{"formula": "Hf2S", "sg": "P63/mmc", "case": "no spin", "xc": "r2SCAN+rVV10", "ΔE_f [eV per atom]": -1.20}
{"formula": "HfNbCr4", "sg": "F-43m", "xc": "r2SCAN meta-GGA", "ΔE_f [eV per atom]": 0.10}
{"formula": "NiMnSnS4", "sg": "P2/m", "xc": "r2SCAN meta-GGA", "ΔE_f [eV per atom]": -0.64}
{"formula": "UTe2I2", "sg": "C2/m", "xc": "r2SCAN+rVV10", "ΔE_f [eV per atom]": -0.88}
{"formula": "BaCu2O2", "sg": "I4_1/amd", "xc": "DFT (PBE)", "ΔE_f [eV per atom]": -1.35}
{"formula": "ZrSi3C4", "sg": "P3m1", "xc": "DFT (PBE)", "ΔE_f [eV per atom]": -0.03}
{"formula": "NaMnTiI7", "sg": "R3", "xc": "DFT (PBE)", "ΔE_f [eV per atom]": -0.71}
{"formula": "ScCrN2", "sg": "C2/c", "xc": "r2SCAN+rVV10", "ΔE_f [eV per atom]": -1.58}
{"formula": "La3Pt3Bi4", "sg": "I-43d", "xc": "r2SCAN meta-GGA", "ΔE_f [eV per atom]": -1.02}
{"formula": "Fe2Zr3Ta2O13", "sg": "Cm", "xc": "DFT (PBE)", "ΔE_f [eV per atom]": -2.68}
{"formula": "Sr2IrNbO6", "sg": "P2_1/m", "xc": "r2SCAN meta-GGA", "ΔE_f [eV per atom]": -2.59}
{"formula": "orthorhombic Co2P", "xc": "r2SCAN+rVV10", "ΔE_f [eV per atom]": -0.42, "lab value": "formation enthalpy -46.9 kcal/mol (298 K)"}